Simulation summary

a-In–Ga–Zn–O with cation ratio In:Ga:Zn = 1:4:1, O atom (bonded to 2 In and 2 Ga; 2.77 Å from the defect) at interstitial H (charge -1; as H on metal; nearest metals Ga at 1.6 Å, Ga at 2.2 Å, Ga at 3.2 Å, Ga at 3.3 Å and In at 3.4 Å) / DFT-r2SCAN (remark: such values missed their lab check; a learned potential made the glass; usually not the lowest form at this charge; includes a lasting rearrangement of the glass) / electric quadrupole coupling constant C_Q of the O-17 nucleus: -1.78 MHz / ηQ: 0.82
a-InGaZnO4 (low density, 5.53 g/cc), O atom (bonded to 1 In and 2 Zn; 3.46 Å from the defect) at an O vacancy holding one H (charge +1; as H on metal; the missing O was bonded to 1 In and 2 Zn; nearest metals Zn at 1.5 Å, Zn at 1.6 Å, In at 2.5 Å, Ga at 2.9 Å and Zn at 3.4 Å) / LAK on r²SCAN geometries (remark: such values missed their lab check; a learned potential made the glass) / electric quadrupole coupling constant C_Q of the O-17 nucleus: 4.84 MHz
amorphous Ga2O3, O atom (bonded to 3 Ga; 3.53 Å from the defect) at an O vacancy (charge +2; the missing O was bonded to 3 Ga; nearest metals Ga at 2.3 Å, Ga at 2.4 Å, Ga at 2.7 Å, Ga at 3.0 Å and Ga at 3.3 Å) / LAK on r²SCAN geometries (remark: such values missed their lab check; a learned potential made the glass) / electric quadrupole coupling constant C_Q of the O-17 nucleus: 5.57 MHz
a-In–Ga–Zn–O with cation ratio In:Ga:Zn = 3:1:1, O atom (bonded to 3 In and 1 Ga; 2.99 Å from the defect) at an O vacancy (charge +2; the missing O was bonded to 2 In and 2 Zn; nearest metals Zn at 2.2 Å, Zn at 2.7 Å, In at 2.9 Å, Ga at 3.1 Å and Ga at 3.1 Å) / HSE06 on r²SCAN geometries (remark: such values missed their lab check; a learned potential made the glass) / electric quadrupole coupling constant C_Q of the O-17 nucleus: -2.68 MHz
a-In–Ga–Zn–O with cation ratio In:Ga:Zn = 1:2:1, O atom (bonded to 3 Ga; to 1 In and 2 Ga without the defect; 4.00 Å from the defect) at an O vacancy holding one H (charge +1; as H on metal; the missing O was bonded to 3 In and 1 Ga; nearest metals In at 1.9 Å, In at 2.5 Å, In at 2.6 Å, Ga at 2.7 Å and Zn at 3.0 Å) / DFT-r2SCAN (remark: such values missed their lab check; a learned potential made the glass; includes a lasting rearrangement of the glass) / electric quadrupole coupling constant C_Q of the O-17 nucleus: 5.09 MHz / ηQ: 0.61
amorphous In2O3, O atom (bonded to 4 In; 2.90 Å from the defect) at an O vacancy (charge +2; the missing O was bonded to 4 In; nearest metals In at 1.9 Å, In at 2.3 Å, In at 2.6 Å, In at 2.8 Å and In at 3.0 Å) / HSE06 on r²SCAN geometries (remark: such values missed their lab check; a learned potential made the glass) / electric quadrupole coupling constant C_Q of the O-17 nucleus: -1.14 MHz
amorphous In-Zn oxide (In:Zn = 1:1), O atom (bonded to 3 In and 1 Zn; to 4 In without the defect; 1.55 Å from the defect) at an O vacancy (charge +2; the missing O was bonded to 3 In and 1 Zn; nearest metals Zn at 2.1 Å, In at 2.2 Å, In at 2.5 Å, In at 2.7 Å and Zn at 3.4 Å) / LAK on r²SCAN geometries (remark: such values missed their lab check; a learned potential made the glass) / electric quadrupole coupling constant C_Q of the O-17 nucleus: -1.99 MHz
a-In–Ga–Zn–O with cation ratio In:Ga:Zn = 1:3:2, O atom (bonded to 1 In and 2 Ga; 1.69 Å from the defect) at interstitial H (charge -1; as a hydroxyl; nearest metals Ga at 2.4 Å, Ga at 2.5 Å, Ga at 2.5 Å, Ga at 2.7 Å and In at 3.3 Å) / DFT-r2SCAN (remark: such values missed their lab check; a learned potential made the glass; it may ionize in a larger cell; metals trap two of the electrons, and in HSE06 such forms are almost never as stable as charge +1; the sign means little, as η is near 1) / electric quadrupole coupling constant C_Q of the O-17 nucleus: -4.10 MHz / ηQ: 0.92
amorphous In-Ga oxide (In:Ga = 1:1), O atom (bonded to 2 In and 2 Ga; 2.71 Å from the defect) at an O vacancy holding one H (charge -1; as H on metal; the missing O was bonded to 1 In and 2 Ga; nearest metals Ga at 1.9 Å, Ga at 2.0 Å, In at 2.2 Å, In at 3.1 Å and Ga at 3.2 Å) / DFT-r2SCAN (remark: such values missed their lab check; a learned potential made the glass; it may ionize in a larger cell; metals trap two of the electrons, and in HSE06 such forms are almost never as stable as charge +1) / electric quadrupole coupling constant C_Q of the O-17 nucleus: -1.72 MHz / ηQ: 0.79
a-In–Ga–Zn–O with cation ratio In:Ga:Zn = 3:1:2, O atom (bonded to 3 In; to 3 In and 1 Ga without the defect; 2.21 Å from the defect) at an O vacancy (charge +2; the missing O was bonded to 4 In; nearest metals In at 2.0 Å, In at 2.3 Å, In at 2.4 Å, In at 2.4 Å and Ga at 3.3 Å) / DFT-r2SCAN (remark: such values missed their lab check; a learned potential made the glass; includes a lasting rearrangement of the glass) / electric quadrupole coupling constant C_Q of the O-17 nucleus: 4.34 MHz / ηQ: 0.39
a-In–Ga–Zn–O with cation ratio In:Ga:Zn = 4:2:3, O atom (bonded to 3 In; to 4 In without the defect; 1.98 Å from the defect) at an O vacancy holding two H (charge +2; as one H on metal and a hydroxyl; the missing O was bonded to 3 In and 1 Zn; nearest metals In at 2.0 Å, Zn at 2.1 Å, In at 2.3 Å, In at 2.7 Å and Ga at 3.1 Å) / LAK on r²SCAN geometries (remark: such values missed their lab check; a learned potential made the glass) / electric quadrupole coupling constant C_Q of the O-17 nucleus: -1.25 MHz
a-In–Ga–Zn–O with cation ratio In:Ga:Zn = 1:1:2, O atom (neighbours Ga at 1.80 Å (which has 4 O), Zn at 1.87 Å (4 O), Zn at 1.96 Å (3 O); 2.47 Å from the defect) at an O vacancy holding one H (charge +1; as H on metal; the missing O was bonded to 1 In, 1 Ga and 2 Zn; nearest metals In at 2.0 Å, Zn at 2.3 Å, Zn at 2.4 Å, Ga at 2.7 Å and Zn at 3.5 Å) / HSE06 on r²SCAN geometries (remark: such values missed their lab check; a learned potential made the glass; includes a lasting rearrangement of the glass) / electric quadrupole coupling constant C_Q of the O-17 nucleus: 5.06 MHz / ηQ: 0.51
a-In–Ga–Zn–O with cation ratio In:Ga:Zn = 5:1:6, O atom (bonded to 2 In and 2 Zn; 3.86 Å from the defect) at an O vacancy holding one H (charge -1; as H on metal; the missing O was bonded to 1 In, 1 Ga and 1 Zn; nearest metals Ga at 1.6 Å, In at 2.2 Å, Zn at 2.9 Å, In at 3.3 Å and In at 3.5 Å) / DFT-r2SCAN (remark: such values missed their lab check; a learned potential made the glass; it may ionize in a larger cell; metals trap two of the electrons, and in HSE06 such forms are almost never as stable as charge +1) / electric quadrupole coupling constant C_Q of the O-17 nucleus: 4.76 MHz / ηQ: 0.59
a-InGaO (In:Ga = 2:1), O atom (bonded to 1 In and 2 Ga; 3.62 Å from the defect) at interstitial H (charge -1; as a hydroxyl; nearest metals Ga at 2.4 Å, In at 2.4 Å, Ga at 2.4 Å, In at 2.7 Å and Ga at 2.7 Å) / DFT-r2SCAN (remark: such values missed their lab check; a learned potential made the glass; the structure isn't a minimum in HSE06; metals trap two of the electrons, and in HSE06 such forms are almost never as stable as charge +1) / electric quadrupole coupling constant C_Q of the O-17 nucleus: 5.92 MHz / ηQ: 0.14
a-GaZnO (Ga:Zn = 1:2), O atom (bonded to 1 Ga and 3 Zn; 3.12 Å from the defect) at an O vacancy (charge +2; the missing O was bonded to 2 Ga and 2 Zn; nearest metals Zn at 1.6 Å, Zn at 2.1 Å, Ga at 2.4 Å, Ga at 2.9 Å and Zn at 3.1 Å) / DFT-r2SCAN (remark: such values missed their lab check; a learned potential made the glass; includes a lasting rearrangement of the glass) / electric quadrupole coupling constant C_Q of the O-17 nucleus: -2.76 MHz / ηQ: 0.03
a-GaZnO (Ga:Zn = 2:1), O atom (bonded to 2 Ga and 1 Zn; 3.07 Å from the defect) at interstitial H (charge -1; as H on metal; nearest metals Ga at 1.6 Å, Ga at 1.9 Å, Ga at 2.6 Å, Zn at 2.7 Å and Zn at 3.2 Å) / LAK on r²SCAN geometries (remark: such values missed their lab check; a learned potential made the glass; usually not the lowest form at this charge) / electric quadrupole coupling constant C_Q of the O-17 nucleus: 5.15 MHz